First-principles data

crystal; space group; case; theory; result
BiLi7O6; R3; -; PBE0@PBE; calculated band gap 4.51 eV
NiCo3Ge4; R3; +1.6% (0001) biaxial strain, out-of-plane dimension fixed; DFT (PBEsol); "energy relative to the unstrained cell 7.380 meV/atom; mean in-plane stress, positive in tension 5.809 GPa"